DFT results

Compound, Symmetry, System, Functional, Result
Ag7Cu2, C2/m, "neutral Ag vacancy (site 3 of 4), 36-atom cell, Cu-rich", MACE-MPA-0 (machine-learned potential), ΔE_f 0.89 eV
ordered Ga₀.₅Al₁.₅NAs, "Pm, #6", "neutral Ga vacancy defect, 32 atoms per supercell", r2SCAN+SOC, mean density of states in a window of roughly ±0.4 eV centred on E_F 0.213 states/eV per atom
TiRhCuSn, "F4̄3m, #216", "neutral Cu vacancy defect, vs. pure elements, 32 atoms/cell", vdW-DF2, ΔE_f -0.54 eV
Sc3SeS2, Immm, -, r2SCAN, unit-cell parameter a 3.743 Å; cell parameter along the b axis 5.295 Å; cell length c 11.24 Å